Simulation summary

gallium interstitial in amorphous Ta40W35Si25, relaxed from the largest voids, mean over sites
functional: DFT-r2SCAN
remark: a learned potential made the glass
Bader charge of Ga (at rest): -0.51 e
Bader volume of Ga (at rest): 14.7 Å³
magnetic moment of Ga (at rest): 0 μB
distance from Ga to its nearest atom (at rest): 2.37 Å

orthorhombic ZrSi2 (Cmcm), silicon-site gallium, the lowest of the inequivalent sites
functional: DFT-r2SCAN
Bader charge of Ga: -0.29 e
magnetic moment of Ga: 0 μB
relaxation volume: 1.6 Å³
shortest Ga-Si distance: 2.62 Å
shortest Ga-Zr distance: 2.86 Å

β-Ga2O3 (C2/m), Mg on Ga's site next to N on O's site, charge 0, on the O site with 3 Ga at 1.84 to 1.94 Å and the Ga site with 6 O at 1.94 to 2.07 Å
functional: DFT-r2SCAN
Bader charge of Ga (mean over 2 atoms 3.2 Å from the defect's centre): 2.00 e
Bader charge of O (mean over 2 atoms 3.7 Å from the defect's centre): -1.31 e

hydroxyl-covered wurtzite-type ZnO(0001) bearing 5.6 bridge-bonded OH groups per square nanometer, Ga atom (in CH3Ga; bonded to C, and to 3 O of the surface) of the adsorbed product of the step O-H* + O-GaMe2* → (O)2GaMe* + CH4 (earlier: GaMe3 binds at O-H and loses Me as CH4), coverage 0.92 per nm²
functional: r²SCAN on r²SCAN+rVV10 geometries
remark: the slab has an unscreened polarization field; the product may have lower forms
Bader charge of Ga (ground state): 1.65 e
Bader charge of Ga (with the core hole, counting its charge): 1.98 e
adsorbate's gain of Bader electrons with the core hole (which overstates the charge transfer): 0.44

extra gallium atom in a low-density model of amorphous SiO2, charge +1, mean over cells
functional: DFT-r2SCAN
remark: the glass is a bond-switching model
Bader charge of Ga (at the start of migration): 0.89 e
net spin moment (at the start of migration): 0.0 μB
distance from Ga to its nearest atom (at the start of migration): 2.44 Å
strain energy of the glass (at the start of migration): 0.35 eV

trigonal Ta2N (P-31m), vacancy-mediated gallium diffusion, on Ta's site, paired with a vacancy of Ta
functional: DFT-r2SCAN
Bader charge of Ga (in the lowest state): 0.01 e
magnetic moment of Ga (in the lowest state): 0 μB
relaxation volume (in the lowest state): -1.8 Å³
shortest Ga-N distance (in the lowest state): 2.02 Å
shortest Ga-Ta distance (in the lowest state): 2.58 Å

TaN (P-62m), added Ga atom, having taken the site of one N, which it pushed off
functional: DFT-r2SCAN
Bader charge of Ga: -0.48 e
magnetic moment of Ga: 0 μB
relaxation volume: 19.0 Å³
shortest Ga-N distance: 1.99 Å
shortest Ga-Ta distance: 2.33 Å

4H-SiC (P63mc), carbon-site nitrogen neighboring silicon-site gallium, 4H polytype, charge 0, on the Si site with 4 C at 1.89 to 1.90 Å and the C site with 4 Si at 1.88 to 1.90 Å, atom: Ga with 3 C at 1.97 Å and 1 N at 2.09 Å, part of the defect
functional: DFT-r2SCAN
Bader charge of Ga (ground state): 1.31 e